Simulation summary

Task: estimate the DFT-HSE06 result for KSr4B3N6 (No. 229).
Answer: calculated direct gap E_g^dir 3.64 eV

Q: What does DFT-r2SCAN give for W3Re3Be2Si (P-62m)?
A: The D_calc is 16.05 g/cm^3, the cohesive energy E_c is 6.64 eV/atom and the electronic density of states at the Fermi level N(E_F) is 0.451 per eV per atom.

Q: What does DD-r²SCANH with spin-orbit coupling give for KPt2S3 (R-3m)?
A: The calculated electronic band gap is 2.21 eV.

Q: What does r²SCAN+rVV10 give for NaBa2O2Br (No. 44)?
A: The magnetization M is 0.00 μB per atom.

Q: What does DFT-HSE06 give for InOH (Pmn21)?
A: The calculated electronic band gap is 0.15 eV.

Q: What does DFT-PBE give for ScAuGe (No. 186)?
A: The D_calc is 9.15 g/cm^3, the energy above the lowest-energy combination of other phases is -33 meV per atom, the cohesive energy E_c is 4.37 eV/atom and the electronic density of states at the Fermi level N(E_F) is 0.20 per eV per atom.

Q: What does DFT-r2SCAN give for RbLiSi2 (No. 227)?
A: The D_calc is 2.15 g/cm^3 and the cohesive energy E_c is 3.04 eV/atom.

Task: estimate the r²SCAN+rVV10 result for RbLi2Br3 (No. 36).
Answer: D_calc 3.09 g/cm^3, energy above the lowest-energy combination of other phases 31 meV per atom and cohesive energy E_c 3.21 eV/atom

Task: estimate the r²SCAN+D4 result for C6N4S6 (No. 2).
Answer: calculated direct gap E_g^dir 1.93 eV

Task: estimate the r²SCAN+U result for Ag2MnF6 (P-31m).
Answer: average volume per atom 13.7 Å³ per atom

Q: What does r²SCAN+U give for Li5Fe2O8 (No. 3)?
A: The maximum local magnetic moment is 2.49 μB, the magnetisation μ_0M is 0.00 T and the energy of the lowest non-ferromagnetic order relative to the ferromagnetic state is -39 meV per magnetic atom.

Q: What does DFT-r2SCAN give for MnHg8O (No. 12)?
A: The D_calc is 11.47 g/cm^3, the cohesive energy E_c is 1.34 eV/atom and the electronic density of states at the Fermi level N(E_F) is 0.19 per eV per atom.